Calculated properties

At the PBE level, NbSiC2 (P3m1) shows a lowest optical phonon at the zone centre (negative if imaginary) of 84.14 cm⁻¹.
According to SevenNet-l3i5 (machine-learned potential), the (10-10) facet of hexagonal ScHf$_{5}$ (P-62m) (9.5 Å film) has a surface energy of 1.4 J/m².
At the HSEsol level, monoclinic InAlO$_{3}$ (Cm) shows a calculated band gap of 3.1 eV.
According to LDA, a sheet of SnGeSe4 (C2/m) (1 layer) has an electron affinity of 5.6 eV.
At the r2SCAN+D3(BJ) level, a nanosheet of orthorhombic WMoS$_{4}$ (Pmmn) (2 layers) shows a mean distance to the nearest neighbour of 2.401 Å, a height between the outermost atoms of 9.323 Å and a mean spacing of the layers of 6.206 Å.
At the PBE level, tetragonal NbRuAl$_{2}$ (I-4m2) (remark: doubtful: it includes the strain energy of another functional's geometry) shows an energy of formation of -0.4 eV per atom.
According to PBEsol, a neutral Ga vacancy in ScIn2GaO6 (R3) (40-atom cell) has a net spin moment of the cell of 2.999 μB and a largest spin moment on one atom of 0.281 μB.
According to PBEsol, the (001) facet of B1 TiC (6.4 Å film) has a surface energy of 1.9 J/m². Measurements on TiC (Fm-3m) find a mean surface energy of 1.19 J/m² (face).